a-InGaZnO (In:Ga:Zn = 3:2:1), O atom (neighbours Ga at 1.88 Å (which has 4 O), Ga at 2.02 Å (5 O), In at 2.28 Å (6 O), In at 2.49 Å (6 O)), sample 3, generated by quenching, no defect introduced by r²SCAN (remark: not checked against measurements; a learned potential made the glass) → initial-state O 1s binding energy relative to the average for oxygen in the defect-free film 0.13 eV
amorphous InGaO_x (In/Ga = 1/2), O atom (neighbours Ga at 1.89 Å (which has 4 O), Ga at 1.89 Å (3 O), In at 2.18 Å (5 O); 2.8 Å from the defect) at interstitial H (charge -1; as H on metal; nearest metals Ga at 1.6 Å, Ga at 2.2 Å, Ga at 2.6 Å, In at 2.8 Å and Ga at 3.1 Å) by r²SCAN (remark: not checked against measurements; a learned potential made the glass; usually not the lowest form at this charge; without the cell's charged background, about 0.2 eV higher per unit of positive charge; with the core hole its sign may differ) → initial-state O 1s binding energy relative to the average for oxygen in the defect-free film 0.02 eV, initial-state ΔBE(O 1s) vs. the same atom without the defect 0.29 eV
a-InGaZnO (In:Ga:Zn = 2:3:1), O atom (bonded to 2 In and 2 Ga; 3.19 Å from the defect) at interstitial H (charge -1; as a hydroxyl; nearest metals In at 2.3 Å, Ga at 2.5 Å, Ga at 2.6 Å, Ga at 2.7 Å and Zn at 3.0 Å) by r²SCAN (remark: not checked against measurements; a learned potential made the glass; metals trap two of the electrons, and in HSE06 such forms are almost never as stable as charge +1; includes a lasting rearrangement of the glass; without the cell's charged background, about 0.2 eV higher per unit of positive charge; with the core hole its sign may differ) → initial-state O 1s binding energy relative to the average for oxygen in the defect-free film 0.05 eV, initial-state ΔBE(O 1s) vs. the same atom without the defect 0.10 eV
amorphous InGaO_x (In/Ga = 1/1), O atom (bonded to 1 In and 2 Ga; 3.84 Å from the defect) at interstitial H (charge -1; as a hydroxyl; nearest metals Ga at 2.4 Å, In at 2.5 Å, In at 2.6 Å, Ga at 3.1 Å and In at 3.2 Å) by r²SCAN (remark: not checked against measurements; a learned potential made the glass; metals trap two of the electrons, and in HSE06 such forms are almost never as stable as charge +1; includes a lasting rearrangement of the glass; without the cell's charged background, about 0.2 eV higher per unit of positive charge; with the core hole its sign may differ) → initial-state O 1s binding energy relative to the average for oxygen in the defect-free film 0.48 eV, initial-state ΔBE(O 1s) vs. the same atom without the defect 0.04 eV
amorphous Ga-Zn oxide (Ga:Zn = 5:1), O atom (bonded to 3 Ga; to 3 Ga and 1 Zn without the defect; 3.06 Å from the defect) at an O vacancy (charge 0; the missing O was bonded to 2 Ga and 1 Zn; nearest metals Ga at 1.3 Å, Zn at 1.8 Å, Ga at 2.4 Å, Ga at 2.9 Å and Zn at 3.5 Å) by r²SCAN (remark: not checked against measurements; a learned potential made the glass; with the core hole its sign may differ) → initial-state O 1s binding energy relative to the average for oxygen in the defect-free film 0.32 eV, initial-state ΔBE(O 1s) vs. the same atom without the defect -0.15 eV
a-InGaZnO (In:Ga:Zn = 1:4:1), O atom (bonded to 1 In, 1 Ga and 1 Zn; 2.82 Å from the defect) at an O vacancy holding one H (charge +1; as H on metal; the missing O was bonded to 1 In and 2 Ga; nearest metals Ga at 2.1 Å, In at 2.5 Å, Ga at 2.6 Å, Ga at 3.2 Å and Ga at 3.4 Å) by r²SCAN (remark: not checked against measurements; a learned potential made the glass; without the cell's charged background, about 0.2 eV higher per unit of positive charge; with the core hole its sign may differ) → initial-state O 1s binding energy relative to the average for oxygen in the defect-free film -0.39 eV, initial-state ΔBE(O 1s) vs. the same atom without the defect 0.14 eV
a-InGaZnO (In:Ga:Zn = 4:1:1), O atom (neighbours In at 2.04 Å (which has 4 O), In at 2.07 Å (5 O), In at 2.15 Å (5 O); 2.82 Å from the defect) at interstitial H (charge -1; as H on metal; nearest metals Zn at 1.7 Å, In at 1.8 Å, Ga at 2.8 Å, In at 3.3 Å and In at 3.4 Å) by r²SCAN (remark: not checked against measurements; a learned potential made the glass; usually not the lowest form at this charge; without the cell's charged background, about 0.2 eV higher per unit of positive charge; with the core hole its sign may differ) → initial-state O 1s binding energy relative to the average for oxygen in the defect-free film -0.14 eV, initial-state ΔBE(O 1s) vs. the same atom without the defect 0.30 eV
amorphous GaZnO_x (Ga/Zn = 1/5), O atom (bonded to 4 Zn; 3.22 Å from the defect) at an O vacancy (charge 0; the missing O was bonded to 4 Zn; nearest metals Zn at 1.3 Å, Zn at 1.7 Å, Zn at 1.8 Å, Zn at 2.9 Å and Zn at 3.5 Å) by r²SCAN (remark: not checked against measurements; a learned potential made the glass; with the core hole its sign may differ) → initial-state O 1s binding energy relative to the average for oxygen in the defect-free film -0.28 eV, initial-state ΔBE(O 1s) vs. the same atom without the defect -0.20 eV
a-InGaZnO (In:Ga:Zn = 5:1:6), O atom (bonded to 1 In and 3 Zn; 2.98 Å from the defect) at interstitial H (charge +1; as a hydroxyl; nearest metals Zn at 2.4 Å, In at 2.5 Å, In at 2.6 Å, In at 2.7 Å and In at 3.0 Å) by r²SCAN (remark: not checked against measurements; a learned potential made the glass; the structure isn't a minimum in HSE06; without the cell's charged background, about 0.2 eV higher per unit of positive charge; with the core hole its sign may differ) → initial-state O 1s binding energy relative to the average for oxygen in the defect-free film 0.22 eV, initial-state ΔBE(O 1s) vs. the same atom without the defect 0.22 eV
amorphous InGaO_x (In/Ga = 2/1), O atom (bonded to 2 In and 1 Ga; 2.93 Å from the defect) at an O vacancy holding one H (charge -1; as H on metal; the missing O was bonded to 2 In and 1 Ga; nearest metals Ga at 1.5 Å, In at 2.0 Å, In at 2.6 Å, In at 3.2 Å and Ga at 3.2 Å) by r²SCAN (remark: not checked against measurements; a learned potential made the glass; it may ionize in a larger cell; metals trap two of the electrons, and in HSE06 such forms are almost never as stable as charge +1; without the cell's charged background, about 0.2 eV higher per unit of positive charge; with the core hole its sign may differ) → initial-state O 1s binding energy relative to the average for oxygen in the defect-free film -0.48 eV, initial-state ΔBE(O 1s) vs. the same atom without the defect -0.13 eV
amorphous InZnO_x (In/Zn = 1/5), O atom (neighbours Zn at 1.91 Å (which has 4 O), In at 2.11 Å (5 O), In at 2.14 Å (5 O); 2.6 Å from the defect) at an O vacancy holding two H (charge 0; as two H on metals; the missing O was bonded to 4 Zn; nearest metals Zn at 1.7 Å, Zn at 2.0 Å, Zn at 2.1 Å, Zn at 2.6 Å and In at 3.1 Å) by r²SCAN (remark: not checked against measurements; a learned potential made the glass; with the core hole its sign may differ) → initial-state O 1s binding energy relative to the average for oxygen in the defect-free film 0.29 eV, initial-state ΔBE(O 1s) vs. the same atom without the defect -0.28 eV
amorphous In-Ga-Zn oxide (In:Ga:Zn = 3:1:1), O atom (bonded to 3 In and 1 Zn; 3.13 Å from the defect) at an O vacancy (charge 0; the missing O was bonded to 2 In and 1 Ga; nearest metals In at 1.4 Å, Ga at 1.8 Å, In at 2.9 Å, In at 3.3 Å and Zn at 3.5 Å) by r²SCAN (remark: not checked against measurements; a learned potential made the glass; includes a lasting rearrangement of the glass; with the core hole its sign may differ) → initial-state O 1s binding energy relative to the average for oxygen in the defect-free film 0.22 eV, initial-state ΔBE(O 1s) vs. the same atom without the defect 0.27 eV
amorphous InZnO_x (In/Zn = 1/2), O atom (bonded to 1 In and 3 Zn; 2.95 Å from the defect) at an O vacancy (charge 0; the missing O was bonded to 1 In and 2 Zn; nearest metals Zn at 1.6 Å, Zn at 1.6 Å, In at 1.9 Å, Zn at 3.3 Å and Zn at 3.4 Å) by r²SCAN (remark: not checked against measurements; a learned potential made the glass; with the core hole its sign may differ) → initial-state O 1s binding energy relative to the average for oxygen in the defect-free film 0.27 eV, initial-state ΔBE(O 1s) vs. the same atom without the defect 0.04 eV
amorphous InGaO_x (In/Ga = 1/5), O atom (bonded to 3 Ga; 2.94 Å from the defect) at interstitial H (charge -1; as H on metal; nearest metals Ga at 1.9 Å, In at 1.9 Å, Ga at 3.0 Å, Ga at 3.2 Å and Ga at 3.5 Å) by r²SCAN (remark: not checked against measurements; a learned potential made the glass; usually not the lowest form at this charge; without the cell's charged background, about 0.2 eV higher per unit of positive charge; with the core hole its sign may differ) → initial-state O 1s binding energy relative to the average for oxygen in the defect-free film 0.02 eV, initial-state ΔBE(O 1s) vs. the same atom without the defect -0.16 eV
a-InGaZnO (In:Ga:Zn = 5:1:3), O atom (bonded to 4 In; to 3 In without the defect; 3.59 Å from the defect) at an O vacancy holding one H (charge -1; as H on metal; the missing O was bonded to 3 In and 1 Zn; nearest metals In at 2.0 Å, In at 2.0 Å, Zn at 2.3 Å, In at 2.5 Å and In at 3.7 Å) by r²SCAN (remark: not checked against measurements; a learned potential made the glass; it may ionize in a larger cell; metals trap two of the electrons, and in HSE06 such forms are almost never as stable as charge +1; without the cell's charged background, about 0.2 eV higher per unit of positive charge; with the core hole its sign may differ) → initial-state O 1s binding energy relative to the average for oxygen in the defect-free film -0.51 eV, initial-state ΔBE(O 1s) vs. the same atom without the defect 0.34 eV
amorphous In-Ga-Zn oxide (In:Ga:Zn = 2:1:3), O atom (bonded to 2 In and 2 Zn; to 2 In and 1 Zn without the defect; 2.78 Å from the defect) at interstitial H (charge -1; as a hydroxyl; nearest metals Zn at 2.2 Å, In at 2.4 Å, In at 2.6 Å, Zn at 2.7 Å and Zn at 2.8 Å) by r²SCAN (remark: not checked against measurements; a learned potential made the glass; it may ionize in a larger cell; metals trap two of the electrons, and in HSE06 such forms are almost never as stable as charge +1; without the cell's charged background, about 0.2 eV higher per unit of positive charge; with the core hole its sign may differ) → initial-state O 1s binding energy relative to the average for oxygen in the defect-free film -0.33 eV, initial-state ΔBE(O 1s) vs. the same atom without the defect -0.57 eV
a-InGaZnO (In:Ga:Zn = 1:1:2), O atom (bonded to 1 In, 1 Ga and 2 Zn; 3.56 Å from the defect) at interstitial H (charge -1; as a hydroxyl; nearest metals Zn at 2.4 Å, In at 2.6 Å, In at 2.7 Å, Ga at 2.9 Å and Zn at 2.9 Å) by r²SCAN (remark: not checked against measurements; a learned potential made the glass; it may ionize in a larger cell; metals trap two of the electrons, and in HSE06 such forms are almost never as stable as charge +1; includes a lasting rearrangement of the glass; without the cell's charged background, about 0.2 eV higher per unit of positive charge; with the core hole its sign may differ) → initial-state O 1s binding energy relative to the average for oxygen in the defect-free film 0.45 eV, initial-state ΔBE(O 1s) vs. the same atom without the defect 0.01 eV
a-InGaZnO (In:Ga:Zn = 2:1:2), O atom (bonded to 1 In, 1 Ga and 1 Zn; 1.80 Å from the defect) at interstitial H (charge -1; as a hydroxyl; nearest metals Zn at 2.4 Å, In at 2.5 Å, Zn at 2.6 Å, Zn at 3.0 Å and In at 3.0 Å) by r²SCAN (remark: not checked against measurements; a learned potential made the glass; it may ionize in a larger cell; metals trap two of the electrons, and in HSE06 such forms are almost never as stable as charge +1; includes a lasting rearrangement of the glass; without the cell's charged background, about 0.2 eV higher per unit of positive charge; with the core hole its sign may differ) → initial-state O 1s binding energy relative to the average for oxygen in the defect-free film -0.03 eV, initial-state ΔBE(O 1s) vs. the same atom without the defect 0.18 eV
amorphous InZnO_x (In/Zn = 2/1), O atom (neighbours Zn at 1.94 Å (which has 4 O), Zn at 1.98 Å (4 O), In at 2.04 Å (5 O); 3.44 Å from the defect) at interstitial H (charge -1; as H on metal; nearest metals Zn at 1.7 Å, In at 1.9 Å, Zn at 2.8 Å, Zn at 3.0 Å and Zn at 3.4 Å) by r²SCAN (remark: not checked against measurements; a learned potential made the glass; usually not the lowest form at this charge; includes a lasting rearrangement of the glass; without the cell's charged background, about 0.2 eV higher per unit of positive charge; with the core hole its sign may differ) → initial-state O 1s binding energy relative to the average for oxygen in the defect-free film -0.10 eV, initial-state ΔBE(O 1s) vs. the same atom without the defect -0.62 eV
low-density a-InGaZnO4 (ρ = 5.53 g/cm³), O atom (bonded to 3 In; to 3 In and 1 Zn without the defect; 2.47 Å from the defect) at an O vacancy with one H 2.5 Å away (charge -1; as H on metal; the missing O was bonded to 4 In; the metals nearest to the vacant site are In at 1.9 Å, In at 2.0 Å, In at 2.5 Å, In at 2.7 Å and Ga at 3.6 Å) by r²SCAN (remark: not checked against measurements; a learned potential made the glass; metals trap two of the electrons, and in HSE06 such forms are almost never as stable as charge +1; includes a lasting rearrangement of the glass; without the cell's charged background, about 0.2 eV higher per unit of positive charge; with the core hole its sign may differ) → initial-state O 1s binding energy relative to the average for oxygen in the defect-free film -0.34 eV, initial-state ΔBE(O 1s) vs. the same atom without the defect 0.02 eV
amorphous Ga-Zn oxide (Ga:Zn = 2:1), O atom (bonded to 2 Ga and 1 Zn; 3.96 Å from the defect) at interstitial H (charge +1; as a hydroxyl; nearest metals Ga at 2.3 Å, Zn at 2.5 Å, Zn at 2.5 Å, Ga at 2.9 Å and Ga at 3.1 Å) by r²SCAN (remark: not checked against measurements; a learned potential made the glass; without the cell's charged background, about 0.2 eV higher per unit of positive charge; with the core hole its sign may differ) → initial-state O 1s binding energy relative to the average for oxygen in the defect-free film -0.16 eV, initial-state ΔBE(O 1s) vs. the same atom without the defect 0.20 eV
a-InGaZnO (In:Ga:Zn = 3:1:2), O atom (bonded to 2 In and 2 Ga; 3.72 Å from the defect) at an O vacancy holding two H (charge +2; as one H on metal and a hydroxyl; the missing O was bonded to 4 In; nearest metals In at 2.1 Å, In at 2.3 Å, In at 2.3 Å, In at 2.6 Å and Ga at 3.5 Å) by r²SCAN (remark: not checked against measurements; a learned potential made the glass; without the cell's charged background, about 0.2 eV higher per unit of positive charge; with the core hole its sign may differ) → initial-state O 1s binding energy relative to the average for oxygen in the defect-free film 0.64 eV, initial-state ΔBE(O 1s) vs. the same atom without the defect 0.15 eV
a-InGaZnO (In:Ga:Zn = 1:3:2), O atom (bonded to 2 In, 1 Ga and 1 Zn; 2.67 Å from the defect) at an O vacancy holding one H (charge -1; as H on metal; the missing O was bonded to 2 In, 1 Ga and 1 Zn; nearest metals Ga at 2.1 Å, In at 2.2 Å, Zn at 2.2 Å, In at 2.4 Å and Zn at 3.2 Å) by r²SCAN (remark: not checked against measurements; a learned potential made the glass; it may ionize in a larger cell; metals trap two of the electrons, and in HSE06 such forms are almost never as stable as charge +1; without the cell's charged background, about 0.2 eV higher per unit of positive charge; with the core hole its sign may differ) → initial-state O 1s binding energy relative to the average for oxygen in the defect-free film -0.18 eV, initial-state ΔBE(O 1s) vs. the same atom without the defect 0.05 eV
a-InGaZnO (In:Ga:Zn = 10:1:1), O atom (bonded to 3 In and 1 Zn; 2.77 Å from the defect) at interstitial H (charge -1; as H on metal; nearest metals In at 1.8 Å, Zn at 2.2 Å, In at 2.8 Å, In at 3.2 Å and In at 3.2 Å) by r²SCAN (remark: not checked against measurements; a learned potential made the glass; usually not the lowest form at this charge; includes a lasting rearrangement of the glass; without the cell's charged background, about 0.2 eV higher per unit of positive charge; with the core hole its sign may differ) → initial-state O 1s binding energy relative to the average for oxygen in the defect-free film 0.07 eV, initial-state ΔBE(O 1s) vs. the same atom without the defect 0.00 eV
a-InGaZnO (In:Ga:Zn = 1:2:1), O atom (bonded to 2 Ga and 1 Zn; 3.45 Å from the defect) at an O vacancy holding two H (charge 0; as two H on metals; the missing O was bonded to 2 Ga and 1 Zn; nearest metals Ga at 1.7 Å, Zn at 2.6 Å, Ga at 2.6 Å, Ga at 3.1 Å and Ga at 3.1 Å) by r²SCAN (remark: not checked against measurements; a learned potential made the glass; includes a lasting rearrangement of the glass; with the core hole its sign may differ) → initial-state O 1s binding energy relative to the average for oxygen in the defect-free film 0.34 eV, initial-state ΔBE(O 1s) vs. the same atom without the defect 0.08 eV
a-InGaZnO (In:Ga:Zn = 1:3:6), O atom (bonded to 4 Zn; 3.93 Å from the defect) at interstitial H (charge -1; as a hydroxyl; nearest metals Zn at 2.3 Å, Zn at 2.4 Å, Ga at 2.6 Å, Zn at 2.6 Å and In at 3.0 Å) by r²SCAN (remark: not checked against measurements; a learned potential made the glass; metals trap two of the electrons, and in HSE06 such forms are almost never as stable as charge +1; includes a lasting rearrangement of the glass; without the cell's charged background, about 0.2 eV higher per unit of positive charge; with the core hole its sign may differ) → initial-state O 1s binding energy relative to the average for oxygen in the defect-free film -0.34 eV, initial-state ΔBE(O 1s) vs. the same atom without the defect -0.13 eV
amorphous-phase Ga2O3, O atom (bonded to 3 Ga; 3.77 Å from the defect) at an O vacancy holding one H (charge -1; as H on metal; the missing O was bonded to 3 Ga; nearest metals Ga at 1.9 Å, Ga at 1.9 Å, Ga at 2.0 Å, Ga at 2.6 Å and Ga at 3.2 Å) by r²SCAN (remark: not checked against measurements; a learned potential made the glass; metals trap two of the electrons; without the cell's charged background, about 0.2 eV higher per unit of positive charge; with the core hole its sign may differ) → initial-state O 1s binding energy relative to the average for oxygen in the defect-free film 0.02 eV, initial-state ΔBE(O 1s) vs. the same atom without the defect -0.24 eV
amorphous InGaO_x (In/Ga = 3/1), O atom (bonded to 3 In and 1 Ga; 2.70 Å from the defect) at an O vacancy holding two H (charge +2; as one H on metal and a hydroxyl; the missing O was bonded to 3 In and 1 Ga; nearest metals Ga at 2.0 Å, In at 2.1 Å, In at 2.2 Å, In at 2.4 Å and In at 3.6 Å) by r²SCAN (remark: not checked against measurements; a learned potential made the glass; without the cell's charged background, about 0.2 eV higher per unit of positive charge; with the core hole its sign may differ) → initial-state O 1s binding energy relative to the average for oxygen in the defect-free film 0.62 eV, initial-state ΔBE(O 1s) vs. the same atom without the defect 0.14 eV
amorphous Ga-Zn oxide (Ga:Zn = 1:1), O atom (bonded to 3 Ga; 3.57 Å from the defect) at interstitial H (charge -1; as a hydroxyl; nearest metals Zn at 2.4 Å, Zn at 2.5 Å, Ga at 2.6 Å, Zn at 2.7 Å and Ga at 2.9 Å) by r²SCAN (remark: not checked against measurements; a learned potential made the glass; metals trap two of the electrons; without the cell's charged background, about 0.2 eV higher per unit of positive charge; with the core hole its sign may differ) → initial-state O 1s binding energy relative to the average for oxygen in the defect-free film 0.33 eV, initial-state ΔBE(O 1s) vs. the same atom without the defect 0.09 eV
amorphous InZnO_x (In/Zn = 1/1), O atom (bonded to 1 In and 3 Zn; 3.63 Å from the defect) at interstitial H (charge -1; as a hydroxyl; nearest metals Zn at 2.5 Å, Zn at 2.6 Å, Zn at 2.7 Å, In at 2.9 Å and Zn at 3.2 Å) by r²SCAN (remark: not checked against measurements; a learned potential made the glass; it may ionize in a larger cell; metals trap two of the electrons, and in HSE06 such forms are almost never as stable as charge +1; without the cell's charged background, about 0.2 eV higher per unit of positive charge; with the core hole its sign may differ) → initial-state O 1s binding energy relative to the average for oxygen in the defect-free film -0.05 eV, initial-state ΔBE(O 1s) vs. the same atom without the defect -0.12 eV
amorphous GaZnO_x (Ga/Zn = 1/2), O atom (bonded to 2 Ga and 2 Zn; 3.65 Å from the defect) at interstitial H (charge -1; as a hydroxyl; nearest metals Zn at 2.4 Å, Zn at 2.4 Å, Zn at 2.4 Å, Zn at 2.7 Å and Ga at 2.9 Å) by r²SCAN (remark: not checked against measurements; a learned potential made the glass; it may ionize in a larger cell; metals trap two of the electrons, and in HSE06 such forms are almost never as stable as charge +1; includes a lasting rearrangement of the glass; without the cell's charged background, about 0.2 eV higher per unit of positive charge; with the core hole its sign may differ) → initial-state O 1s binding energy relative to the average for oxygen in the defect-free film -0.04 eV, initial-state ΔBE(O 1s) vs. the same atom without the defect 0.12 eV
a-InGaZnO (In:Ga:Zn = 1:1:4), O atom (bonded to 1 Ga and 3 Zn; 3.00 Å from the defect) at interstitial H (charge -1; as a hydroxyl; nearest metals Zn at 2.3 Å, Zn at 2.5 Å, Zn at 2.5 Å, Zn at 2.6 Å and Zn at 2.9 Å) by r²SCAN (remark: not checked against measurements; a learned potential made the glass; metals trap two of the electrons, and in HSE06 such forms are almost never as stable as charge +1; includes a lasting rearrangement of the glass; without the cell's charged background, about 0.2 eV higher per unit of positive charge; with the core hole its sign may differ) → initial-state O 1s binding energy relative to the average for oxygen in the defect-free film 0.23 eV, initial-state ΔBE(O 1s) vs. the same atom without the defect -0.01 eV